Simulation summary

crystal  space group  functional  result
F8H2IrNa2  C2/m, No. 12  r²SCAN  Weiss temperature θ_W 0.037 K
N2Zr3  R-3c, No. 167  r²SCAN  lightness (L*) 70; CIELAB a* (+ red, − green) 5; CIE b* 0.00; CIELAB chroma C* 5
Bi3PaS8Tl3  R-3m, No. 166  r2SCAN+rVV10  magnetic moment 0.00 μB/atom
Mn4MoZn  F-43m, No. 216  r²SCAN  first-neighbor distance r(Mn–Mn) 2.37 Å; Mn–Zn nearest-neighbor distance 2.80 Å; Mo–Mn nearest-neighbor distance 2.81 Å